Sc replacing Hf paired with Si replacing Hf in monoclinic hafnium dioxide (space group P21/c) was studied in PBE0 (remark: the host may rearrange around Sc_Hf(+1)), where its binding energy (positive if they attract) (Sc_Hf(+1) + Si_Hf(+1) → Sc_Hf–Si_Hf(+2)) equals 0.43 eV.
Si replacing Zr paired with Y replacing Zr in monoclinic zirconium oxide was studied in HSE06, where its binding energy (positive if they attract) (Si_Zr(+1) + Y_Zr(-1) → Si_Zr–Y_Zr(0)) equals 0.52 eV and its binding energy (positive if they attract) (Si_Zr(0) + Y_Zr(-1) → Si_Zr–Y_Zr(-1)) equals 0.45 eV.